| crystal | symmetry | system | functional | remark | result |
|---|---|---|---|---|---|
| Ga2 Se2 Te1 | I4₁md | Bi substituting for Te (Bi_Te), on 1 of 6 sublattice sites | PET-OMat-S (machine-learned potential) | - | substitution energy 1.22 eV |
| orthorhombic AgGaS₂ (010) | - | 11.9 Å thick layer | PBEsol | - | ionization potential 5.90 eV |
| BeCu2Br4 | I-42m | (100) surface, 11.2 Å film | HSE06 | - | mean distance to the nearest neighbour 2.251 Å; distance between the film's outermost nuclei 11.37 Å; shortest distance between two atoms 2.136 Å |
| LiCuAl2Se4 | I-42m | neutral Li vacancy, 32-atom cell | r²SCAN | doubtful | net spin moment of the cell 0.332 μB; largest spin moment on one atom 0.099 μB |